According to rev-vdW-DF2, the reaction H2O2* → OOH* + H* on Ir(111) precovered with 2.5 Me-amd per nm² (1.61 nm² cell, Me-amd: N,N'-dimethylacetamidinate) has a O-H distance in the transition state (breaking bond) of 1.37 Å, a magnitude of the transition state's imaginary frequency (rigid slab) of 999 cm-1, a net Bader charge on the adsorbate in the transition state of -0.33 e and a zero-point correction to the forward barrier of -0.17 eV.